DFT results

[LDA] CsCl-type YCu, pressure: 3 GPa: density of states N(E) averaged over approximately E_F ± 0.2 eV = 0.573 states/eV per atom, average band velocity magnitude at E_F = 5.953 10⁵ m/s
[GGA-PBE] rock-salt CdTe [Fm-3m]: density of states N(E) averaged over approximately E_F ± 0.2 eV = 0.439 states/eV per atom, average band velocity magnitude at E_F = 5.486 10⁵ m/s
[r²SCAN] RuNiAl2 [P4/mmm], -1% uniaxial strain along [100]: density of states N(E) averaged over approximately E_F ± 0.2 eV = 0.332 states/eV per atom, average band velocity magnitude at E_F = 5.549 10⁵ m/s
[GGA-PBEsol] ZrTaC2 [P4/mmm], +0.8% isotropic strain within the (001) plane: density of states N(E) averaged over approximately E_F ± 0.2 eV = 0.288 states/eV per atom, average band velocity magnitude at E_F = 7.479 10⁵ m/s, strain-induced change in total energy = 2.997 meV per atom, average in-plane normal stress (+ tensile, − compressive) = 5.346 GPa
[GGA-PBE] Ta2TiVC4 [P2/m], +3% biaxial strain in the (001) plane: density of states N(E) averaged over approximately E_F ± 0.2 eV = 0.434 states/eV per atom, strain-induced change in total energy = 34.05 meV per atom, average in-plane normal stress (+ tensile, − compressive) = 16.65 GPa
[r2SCAN+rVV10] tetragonal ferrous telluride: density of states N(E) averaged over approximately E_F ± 0.2 eV = 0.572 states/eV per atom, average band velocity magnitude at E_F = 3.995 10⁵ m/s, DOS spin polarization near E_F = 25.19 %, maximum local spin moment = 2.585 μ_B; vs measured: ordered moment 2.3 μB (for Fe, approximate)
[GGA-PBEsol] La2PtO4 [I4/mmm], lattice parameters set to La2CuO4 values (remark: doubtful): density of states N(E) averaged over approximately E_F ± 0.2 eV = 0.229 states/eV per atom
[GGA-PBE] PtNi3Ge2Si2 [Pm], -1.5% biaxial strain parallel to (001), zero out-of-plane strain: density of states N(E) averaged over approximately E_F ± 0.2 eV = 0.333 states/eV per atom, strain-induced change in total energy = 7.123 meV per atom, average in-plane normal stress (+ tensile, − compressive) = -5.625 GPa
[rSCAN] CaF2-type cobalt disilicide: density of states N(E) averaged over approximately E_F ± 0.2 eV = 0.321 states/eV per atom, average band velocity magnitude at E_F = 7.908 10⁵ m/s
[PBE+SOC] niobium digermanide [I4/mmm]: density of states N(E) averaged over approximately E_F ± 0.2 eV = 0.312 states/eV per atom, average band velocity magnitude at E_F = 6.891 10⁵ m/s
[GGA-PBE] TiVS4, 2D sheet: density of states N(E) averaged over approximately E_F ± 0.2 eV = 0.551 states/eV per atom, DOS spin polarization near E_F = 13.26 %
[RPBE] CoFe [Pm-3m], +2% axial strain in the [111] direction: density of states N(E) averaged over approximately E_F ± 0.2 eV = 0.638 states/eV per atom, DOS spin polarization near E_F = -55.34 %, maximum local spin moment = 2.894 μ_B; vs measured: unstrained CoFe (ordered CsCl type, Pm-3m): ordered moment 3.05 μB (for Fe, approximate)
[LDA] Ge2InGaTe5 [P3m1], +2% biaxial strain in the (0001) plane, other dimensions held (remark: doubtful: the k-mesh, or the interpolation on it, may be too coarse): density of states N(E) averaged over approximately E_F ± 0.2 eV = 0.332 states/eV per atom
[r²SCAN] Nb2CrSe4 [C2/m] (remark: doubtful): density of states N(E) averaged over approximately E_F ± 0.2 eV = 0.782 states/eV per atom
[GGA-PBE] Zr3NbN4 [P-6m2]: density of states N(E) averaged over approximately E_F ± 0.2 eV = 0.387 states/eV per atom
[GGA-PBEsol] ZrTe2, sheet, -0.5% uniaxial strain along a shortest lattice vector: density of states N(E) averaged over approximately E_F ± 0.2 eV = 0.314 states/eV per atom, strain-induced change in total energy = 0.068 meV per atom, 2D uniaxial stress σ (positive in tension) = -0.218 N/m
[PW91] TaNbCN [P3m1], -1.2% axial strain in the [0001] direction: density of states N(E) averaged over approximately E_F ± 0.2 eV = 0.499 states/eV per atom, average band velocity magnitude at E_F = 3.813 10⁵ m/s
[GGA-PBE] Ta2V2Se3STe4, 2D sheet, lattice parameters set to Ta2Nb2Se3STe4 values: density of states N(E) averaged over approximately E_F ± 0.2 eV = 0.381 states/eV per atom, DOS spin polarization near E_F = -13.67 %, maximum local spin moment = 1.273 μ_B
[GGA-PBE] MgCu3O4 [P3m1]: density of states N(E) averaged over approximately E_F ± 0.2 eV = 0.910 states/eV per atom
[revPBE] ZrSnSe4, 2D sheet: density of states N(E) averaged over approximately E_F ± 0.2 eV = 0.227 states/eV per atom
[LAK] TiNiSi4 [Amm2], pressure: 7.5 GPa (remark: doubtful: the average over energy may be far from the value at the Fermi level itself, and can even change the other way): density of states N(E) averaged over approximately E_F ± 0.2 eV = 0.502 states/eV per atom
[LDA] RhCu2Al6 [C2/m], at 15 GPa (remark: doubtful): density of states N(E) averaged over approximately E_F ± 0.2 eV = 0.255 states/eV per atom
[GGA-PBE] ZrNiGe2 [Pmn21]: density of states N(E) averaged over approximately E_F ± 0.2 eV = 0.391 states/eV per atom
[GGA-PBEsol] HfTi3Si4 [Pmmm]: density of states N(E) averaged over approximately E_F ± 0.2 eV = 0.526 states/eV per atom
[GGA-PBE] AgCoO4 [Amm2]: density of states N(E) averaged over approximately E_F ± 0.2 eV = 0.782 states/eV per atom
[r²SCAN] LaPt3B [P6/mmm], +1.6% isotropic strain within the (0001) plane: density of states N(E) averaged over approximately E_F ± 0.2 eV = 0.416 states/eV per atom, strain-induced change in total energy = 8.837 meV per atom, average in-plane normal stress (+ tensile, − compressive) = 4.681 GPa
[LDA] Nb4C2PS [P-6m2], +2.4% biaxial strain parallel to (0001), zero out-of-plane strain: density of states N(E) averaged over approximately E_F ± 0.2 eV = 0.420 states/eV per atom
[LDA] IrNi3Ge2Si2 [Pm]: density of states N(E) averaged over approximately E_F ± 0.2 eV = 0.270 states/eV per atom
[r²SCAN] Fe5Co3Ni2 [Cmmm]: density of states N(E) averaged over approximately E_F ± 0.2 eV = 0.868 states/eV per atom, DOS spin polarization near E_F = -71.87 %, maximum local spin moment = 2.847 μ_B
[r2SCAN+rVV10] ScBi2S4I [P4/mmm]: density of states N(E) averaged over approximately E_F ± 0.2 eV = 0.106 states/eV per atom
[GGA-PBEsol] Lu2Pd2Cd [P4/mbm] (remark: doubtful): density of states N(E) averaged over approximately E_F ± 0.2 eV = 0.752 states/eV per atom
[r2SCAN+D3(BJ)] MgSnBi2 [R3m] (remark: doubtful): density of states N(E) averaged over approximately E_F ± 0.2 eV = 0.137 states/eV per atom